{"formula": "Rb6OTe2", "sg": "P-3m1", "xc": "r2SCAN+rVV10", "net magnetization [Bohr magnetons per atom]": 0.00}
{"formula": "half-Heusler MgPdSb", "sg": "F-43m", "xc": "r2SCAN, for the best-conducting or the mean polarisation", "lowest plasmon excitation energy (polarization-averaged or polarized along the best-conducting direction) [eV]": 2.14}